Simulation summary

Mg14GaSn (Amm2) | HSEsol | electronic DOS in a window of about ±0.4 eV centered on the Fermi energy 0.330 states/eV per atom
VTe2 (P-3m1) | LDA | electronic DOS in a window of about ±0.4 eV centered on the Fermi energy 0.807 states/eV per atom | spin polarisation in the vicinity of the Fermi level 8.03 % | largest local magnetic moment (spin contribution) 0.503 Bohr magnetons
Hf2V2C3N (Pmmm), neutral vacancy on the vanadium sublattice (next to 4 C and 2 N), 32 atoms/cell | MS1 | electronic DOS in a window of about ±0.4 eV centered on the Fermi energy 0.433 states/eV per atom
A15 Nb3In | LDA | electronic DOS in a window of about ±0.4 eV centered on the Fermi energy 1.287 states/eV per atom